Simulation summary

We ran MACE-MPA-0 (machine-learned potential) on BaAu2PbO4 (C2/m) (-1.5% biaxial strain in the (001) plane) and found that its ΔE vs. the undeformed cell is 1.786 meV per atom and its mean biaxial stress (tension positive) is -0.970 GPa. When SnPtS4 (C2/m) (-1.5% biaxial strain in the (001) plane) is calculated with PBE+D3(BJ), the ΔE vs. the undeformed cell is 3.579 meV per atom and the mean biaxial stress (tension positive) is -1.856 GPa.